[HSE06] nitrogen substituting for oxygen together with added fluorine near the amorphous SiO2/amorphous InGaZnO4 interface, in the amorphous InGaZnO4, 3.0 Å away from interface 1 (remark: one site in one model; a metastable level; the glass itself may hold the carrier; includes a wider rearrangement of the stack; an unsure charge correction; its depth differs with its charge; this method missed its lab check): transition level above valence band of amorphous InGaZnO4 (+6/+5) = 1.96 eV, transition level above valence band of amorphous InGaZnO4 (+3/+2) = 1.94 eV, transition level above valence band of amorphous InGaZnO4 (+2/+1) = 2.48 eV